Calculated properties

LAK predicts that Ta3MoN4 in P-6m2, hexagonal has a theoretical electronic band gap of 0.0 eV.

HSE06 gives Cs2Sr2PBi in P4mm, tetragonal (biaxially strained by +3% in the (100) plane) a theoretical electronic band gap of 1.3 eV.